PBEsol predicts that Rb2GeBr2I2 in I4/mmm has a reciprocal of the direction-averaged inverse hole effective mass of 0.147 mₑ, a polycrystalline shear modulus in the Voigt-Reuss-Hill approximation of 6.99 GPa, a Hill-averaged Young's modulus of 18.37 GPa, a C11 of 41.43 GPa and a C12 of 7.81 GPa.

LDA gives C3I3P3 in R-3c, rhombohedral (at 3 GPa) a reciprocal of the direction-averaged inverse hole effective mass of 0.660 mₑ.

PBEsol gives CaTl2Se2O8 in R-3m (remark: doubtful: two programs disagree under PBEsol) a reciprocal of the direction-averaged inverse hole effective mass of 1.791 mₑ.

r2SCAN+rVV10 predicts that C4H4N6S2 in C2/c, monoclinic (at 4 GPa) has a reciprocal of the direction-averaged inverse hole effective mass of 2.059 mₑ.

r2SCAN+D3(BJ) gives C3H20N4O10 in Fmm2, orthorhombic (at 2 GPa) (remark: doubtful) a reciprocal of the direction-averaged inverse hole effective mass of 5.378 mₑ.

mBJ predicts that AgAuSnO2 in C2/c (remark: doubtful) has a reciprocal of the direction-averaged inverse hole effective mass of 0.531 mₑ.

TASK predicts that C12H8AgN5O3 in C2, monoclinic has a reciprocal of the direction-averaged inverse hole effective mass of 4.771 mₑ.

PBEsol gives aluminium(II) oxide (AlO) in Imm2, orthorhombic (-1% biaxial strain in the (010) plane) a reciprocal of the direction-averaged inverse hole effective mass of 1.348 mₑ, an E_strain of 2.395 meV/atom and an average in-plane stress (tensile positive) of -2.482 GPa.

r2SCAN gives K3NaAg2SbBi in Imm2 a reciprocal of the direction-averaged inverse hole effective mass of 1.148 mₑ and an energy per atom referenced to the Pm-ordered phase with 48% unlike pairs of 0.147 meV/atom.

r2SCAN predicts that SrPbMo2O8 in I-4, tetragonal (on the lattice of CaPbMo2O8) has a reciprocal of the direction-averaged inverse hole effective mass of 1.684 mₑ.

r2SCAN gives AlSc4N5 in R-3m a reciprocal of the direction-averaged inverse hole effective mass of 0.408 mₑ.

PBEsol gives NiGeF4 in Pmn21 (remark: doubtful) a reciprocal of the direction-averaged inverse hole effective mass of 1.336 mₑ.

r2SCAN gives Ba2GaTaO6 in Fm-3m, cubic (remark: doubtful) a reciprocal of the direction-averaged inverse hole effective mass of 1.299 mₑ.

MGGAC predicts that CaSnC2O6 in R-3, rhombohedral has a reciprocal of the direction-averaged inverse hole effective mass of 3.174 mₑ.

HSE06+D3 gives monofluorosilane (SiH3F) in P2_1/c, monoclinic (+1.5% shear strain between [001] and [010]) (remark: doubtful) a reciprocal of the direction-averaged inverse hole effective mass of 2.405 mₑ.

r2SCAN gives K2MgPbI6 in Fm-3m, cubic (remark: doubtful) a reciprocal of the direction-averaged inverse hole effective mass of 0.929 mₑ.

r2SCAN+rVV10 predicts that Al2Hf2O7 in C2/m, monoclinic has a reciprocal of the direction-averaged inverse hole effective mass of 1.659 mₑ.

r2SCAN+D3(BJ) gives CH3Cl in P2_1/c, monoclinic a reciprocal of the direction-averaged inverse hole effective mass of 2.703 mₑ.

TASK predicts that CISb in Pmmn, orthorhombic has a reciprocal of the direction-averaged inverse hole effective mass of 1.412 mₑ.

PBEsol predicts that BaLaNiAsO6 in Cm, monoclinic (remark: doubtful) has a reciprocal of the direction-averaged inverse hole effective mass of 3.462 mₑ.

r2SCAN gives Ga2Al2NP3 in Cm (+1% biaxial strain in the (100) plane) a reciprocal of the direction-averaged inverse hole effective mass of 0.286 mₑ, an E_strain of 2.627 meV/atom and an average in-plane stress (tensile positive) of 2.365 GPa.

PBEsol gives BiAs3Se6 in P21/m (+0.75% biaxial strain in the (001) plane) a reciprocal of the direction-averaged inverse hole effective mass of 0.516 mₑ, an E_strain of 0.557 meV/atom and an average in-plane stress (tensile positive) of 0.555 GPa.

TASK predicts that ordered Rb1.5KLi0.5Bi in R-3m, rhombohedral (remark: doubtful) has a reciprocal of the direction-averaged inverse hole effective mass of 1.517 mₑ.

SCAN predicts that K2SBr3F3 in Fmm2 (remark: doubtful) has a reciprocal of the direction-averaged inverse hole effective mass of 2.775 mₑ.